Computed values

Q: What does r²SCAN give for V migration by the vacancy mechanism in Cu in Fm-3m (path: the lowest for long-range travel, on Cu's site, paired with a vacancy of Cu) (remark: the same calculation in PBEsol missed its lab check)?
A: The migration volume (positive if pressure raises the barrier) is 1.7 Å³, the minimum ∂Em/∂ε_biax over orientations, (111) plane, tensile strain positive is -28 meV/%, the rate of change of the diffusion barrier with equibiaxial tensile strain in the (111) plane, highest value over orientations is -17 meV/%, the minimum strain derivative of the migration barrier over orientations, uniaxial stress along [100] (tensile strain positive) is -62 meV/% and the (∂Em/∂ε)_max over orientations, uniaxial stress along [100], tension positive is 37 meV/%.

Q: What does DD-PBE0 give for H_i in a-In-Ga-Zn-O (In:Ga:Zn = 1:3:2) (remark: a learned potential made the glass; leaves out levels buried in the valence band)?
A: The site-to-site standard deviation of the filled Kohn-Sham H level, q = -1 is 0.20 eV.

Q: What does r2SCAN+rVV10 give for the reaction [C4H9S]* + MoCl5 → Cl* + [C4H9S]MoCl4 at a full inhibitor layer of butanethiol (bound by BuSH + OH* → C4H9S* + H2O; 5.7 per nm²), less one molecule per cell, on wurtzite CoO(0001) with 5.7 bridging OH per nm² (a model of cobalt's native oxide) (1.40 nm² cell) (remark: not checked against measurements; other bonds change too)?
A: The overall reaction energy, separated reactants to separated products is -0.13 eV.

Task: estimate the HSE06 on r2SCAN+rVV10 geometries result for oxygen-deficient La-doped rutile TiO2 (2 Ti-site La and 1 O vacancy in 8 f.u.) (lowest arrangement found, (110) film at -2% biaxial strain, space group P1) (remark: not checked against measurements; the rutile cell is probably only metastable; the rutile cell is partly reconstructed; for one orientation of the dopants).
Answer: theoretical band gap 4.32 eV

Q: What does HSE06//r2SCAN+rVV10 give for the reaction O(surface) + Cl2(g) → 2 Cl(surface) + 1/2 O2(g) on initially bare wurtzite ZnO(10-10), after replacing 4.5 O per nm² by 2 Cl each (1.34 nm² cell) (remark: not checked against measurements; a rebuilt layer, which a real surface needn't reach)?
A: The mean energy of reaction for building up this coverage from zero is -1.52 eV.

Task: estimate the r²SCAN result for Sn_Ga near the a-Al2O3/a-InGa3Zn2O8 interface (0.7 Å into the amorphous InGa3Zn2O8 from interface 1) (remark: one site in one model; one charge is only metastable; the glass itself may hold the carrier; includes a wider rearrangement of the stack; the same calculation in HSE06 missed its lab check).
Answer: (+1/-1) charge transition level above the VBM of amorphous InGa3Zn2O8 1.88 eV

Task: estimate the DD-RSH-CAM result for a substitutional W impurity at the Te site (W_Te) in α-TeO2.
Answer: dNN(W–O) at q = +2 1.70 Å, distance of the W atom from the lattice site, charge +2 0.11 Å, dNN(W–O) at q = 0 1.71 Å and distance of the W atom from the lattice site, charge 0 0.13 Å

Task: estimate the PBEsol on HSE06 geometries result for interstitial N in wurtzite AlN in P63mc (charge +2, spin 1/2, about C1 symmetry, nucleus: Al with 4 N at 1.83 to 1.95 Å, 2.75 Å from the atom with the most spin).
Answer: aluminum-27 nuclear quadrupole coupling eQV_zz/h 17.1 MHz and atomic spin population (Voronoi partitioning) 0.035 electrons